Simulation summary

Within DFT-PBEsol, TiCu2Al (P4/mmm) (remark: without LO-TO splitting) is found to have a maximum zone-center phonon frequency (no LO-TO splitting) of 289 cm^-1.
AlTiO3 (Pnma) was studied in SevenNet-0 (machine-learned potential), where its atomic volume equals 9.2 Å3/atom.
Within HSE03+SOC, orthorhombic Pt$_{2}$La$_{3}$Ge$_{2}$ (Immm, no. 71) is found to have a density of states within about 0.2 eV of the Fermi energy of 0.551 states/eV per atom.
Within HSE06+D3, triclinic C$_{14}$H$_{4}$S$_{12}$ (P-1, no. 2) (+2% strain applied along the [010] axis) is found to have a calculated smallest direct gap of 2.158 eV, a strain-induced change in total energy of 0.129 meV atom⁻¹ and a σ (uniaxial, tension positive) of 0.209 GPa.